With r²SCAN+rVV10, we obtain for tetragonal Mn4 P2 Se1 in I4̄m2 a heat of formation of -0.61 eV/atom. With PBE, we obtain for monoclinic P1 S3 Sr1 in P2₁/c a heat of formation of -1.14 eV/atom. Calculations on Rb2SiAs2 in Ibam with PBE yield a heat of formation of -0.45 eV/atom. With r²SCAN+rVV10, we obtain for SnGeF8 in Amm2 a heat of formation of -2.59 eV/atom. Calculations on tetragonal Cu2 Gd1 I5 in I4/m with r²SCAN+rVV10 yield a heat of formation of -0.82 eV/atom. With r2SCAN, we obtain for monoclinic C1 K3 Mn1 O3 Sb1 in P2₁ a heat of formation of -1.41 eV/atom. With r2SCAN, we obtain for ZrGeO4 in I41/a a heat of formation of -2.80 eV/atom. With r2SCAN, we obtain for AuCdSn3 in R3m a heat of formation of -0.02 eV/atom. Calculations on orthorhombic strontium magnesium tetrafluoride in Cmc2₁ with PBE0 yield a heat of formation of -3.88 eV/atom. Calculations on orthorhombic Ac2 S4 Sr1 in Cmcm with r2SCAN yield a heat of formation of -2.43 eV/atom. Calculations on cubic K1 La1 Te2 in Fd3̄m with PBE yield a heat of formation of -1.49 eV/atom. Calculations on monoclinic F10 Fr2 Rb2 V3 in C2/m with r²SCAN+U yield a heat of formation of -2.98 eV/atom. Calculations on tetragonal Ac1 Ni2 Sn2 in P4/nmm with r2SCAN yield a heat of formation of -0.53 eV/atom. With PBE, we obtain for cubic Cu3 P4 U3 in I4̄3d a heat of formation of -0.35 eV/atom. Calculations on tetragonal Au5 Hf4 Ta1 in P4/n with PBE yield a heat of formation of -0.47 eV/atom. With r²SCAN+rVV10, we obtain for gamma-copper monobromide a heat of formation of -0.30 eV/atom. Measurements on it find a formation enthalpy of -105 kJ/mol (single crystal, 298.15 K). With r²SCAN+rVV10, we obtain for monoclinic uranyl dihydroxide in P2₁/c (ISPIN = 1) a heat of formation of -2.30 eV/atom. In experiments on UO2(OH)2 (γ, monoclinic, P21/c), the formation enthalpy is -1531.4 kJ/mol (298.15 K). Calculations on V5Fe2B12 in Immm with PBE yield a heat of formation of -0.68 eV/atom. Calculations on hexagonal Cs1 Nb1 Te3 in P6₃mc with r2SCAN yield a heat of formation of -0.77 eV/atom. Calculations on monoclinic Ba2 In1 Zn3 in Cm with r2SCAN yield a heat of formation of -0.30 eV/atom. With HSE06, we obtain for alpha-NaFeO2-type SrHfN2 in R-3m a heat of formation of -1.43 eV/atom. With PBE, we obtain for FeS3 in Pnnm a heat of formation of -0.29 eV/atom. Calculations on monoclinic Ge1 Na1 O5 Sb1 in C2/c with PBE yield a heat of formation of -1.60 eV/atom. Calculations on S2Cl2·H2O in P21 with r²SCAN+D4 yield a heat of formation of -0.57 eV/atom. With r²SCAN+U, we obtain for CrNbF6 in P4/mmm a heat of formation of -2.97 eV/atom. Calculations on tetragonal B2 Ca1 H2 O5 in I4̄2m with r2SCAN yield a heat of formation of -2.26 eV/atom. Calculations on Li3Ni4F18 in P1 with r²SCAN+U yield a heat of formation of -1.99 eV/atom. With r²SCAN+U, we obtain for monoclinic Co11 Li20 O32 in C2 a heat of formation of -1.62 eV/atom. With PBE, we obtain for AgAuF8 in C2 a heat of formation of -0.88 eV/atom. Calculations on rhombohedral Ba2 Mn2 O8 Ra1 in R3̄m with PBEsol yield a heat of formation of -2.36 eV/atom. With r2SCAN, we obtain for hexagonal Ge6 Mn6 Ti1 in P6̄2m a heat of formation of -0.09 eV/atom. With r²SCAN+rVV10, we obtain for monoclinic Ni2 P2 Rb1 in C2/m a heat of formation of -0.59 eV/atom.